Simulation summary

Formula, Symmetry, Theory, Highest electromechanical coupling k² in the thickness-shear mode [%], Maximum effective transverse piezoelectric stress constant of a clamped thin film [C/m2], Energy-harvesting figure of merit FOM_max [GPa]
Ga₅P₃Se₃, "Pmm2, no. 25", DFT (r2SCAN), 0.8, 0.15, 0.23
magnesium tantalate (MgTa₂O₆), "P321, no. 150", DFT (r2SCAN), 0.3, 0.72, 2.7
Zr₃WN₆, "Cmc2₁, no. 36", DFT (r2SCAN), 0.6, 0.61, 1.5
gamma-GaSe, R3m, r2SCAN+rVV10 and r2SCAN, 0.7, 0.19, 0.4
AgAuAl₂Te₄, "I-4, no. 82", r2SCAN+rVV10 and r2SCAN, 1.3, 0.19, 0.37
BaSc₂F₈, "C2, no. 5", DFT (r2SCAN), 11.0, 0.67, 5.8
Er₂Cu₂O₅, "Pna2₁, no. 33", r2SCAN and HSE06, 0.0, 0.12, 0.13
Ag₂MgSnS₄, "I-4, no. 82", DFT (r2SCAN), 7.9, 0.40, 2.2
SrNi₃(CO₃)₄, "R32, no. 155", r2SCAN+U and HSE06, 7.2, 0.84, 9.9
BaGa2GeSe6, P1, r2SCAN+rVV10 and r2SCAN, 7.4, 0.45, 1.6
terbium chromate(V) (TbCrO₄), "I4₁22, no. 98", r2SCAN+U and HSE06, 0.1, 0.16, 0.27
ZnFeTi(PO4)3, R3c, r2SCAN+U and HSE06, 0.1, 0.09, 0.09
tetragonal Ru2Si3, P-4c2, DFT (r2SCAN), 4.8, 3.83, 12.5
w-boron nitride, -, DFT (r2SCAN), 1.5, 0.73, 8.9
Pb2TiO(SeO3)2ClF, P21, DFT (r2SCAN), 2.1, 0.61, 1.8
trirutile LiFe₂F₆, "P4₂nm, no. 102", r2SCAN+U and HSE06, 0.4, 0.20, 0.57
ZnNiSnF6, P312, r2SCAN+U and HSE06, 4.1, 0.62, 2.6
Ca₆Ni₅O₁₅, "P2₁, no. 4", r2SCAN+U and HSE06, 0.5, 0.26, 0.64
SrGa₄O₇, "Pmn2₁, no. 31", DFT (r2SCAN), 11.0, 0.53, 2.5
BaGeTeO₆, "P-6c2, no. 188", DFT (r2SCAN), 0.2, 0.13, 0.2
rubidium disulfide (Rb₂S₂), "P-62m, no. 189", r2SCAN+rVV10 and r2SCAN, 0.7, 0.07, 0.12
chalcopyrite BeGeP₂, -, DFT (r2SCAN), 0.3, 0.14, 0.2
SrAl₂SiO₃N₂, "P2₁2₁2₁, no. 19", DFT (r2SCAN), 1.0, 0.26, 0.8
Sc₂TiO₅, "Cmc2₁, no. 36", DFT (r2SCAN), 0.4, 0.22, 0.3
hexagonal monocalcium aluminate, -, DFT (r2SCAN), 6.2, 0.29, 1.0
CaNbSi₂O₇, "C2, no. 5", r2SCAN and HSE06, 4.6, 0.73, 4.6
wurtzite beryllium sulphide, "P6₃mc, no. 186", DFT (r2SCAN), 0.4, 0.18, 0.51
potassium pentasulfide (K₂S₅), "P2₁2₁2₁, no. 19", r2SCAN+rVV10 and r2SCAN, 0.3, 0.07, 0.09
ordered CdTe₀.₈Se₀.₂, "P3m1, no. 156", r2SCAN+rVV10 and r2SCAN, 1.2, 0.18, 0.35
YFe(AsO₄)₂, "I-4m2, no. 119", r2SCAN+U and HSE06, 5.9, 1.11, 5.3
AsS₂, "P2₁, no. 4", r2SCAN+rVV10 and r2SCAN, 0.1, 0.06, 0
ordered Hg₀.₅Zn₀.₅S, "P-4m2, no. 115", DFT (r2SCAN), 8.4, 0.69, 3.4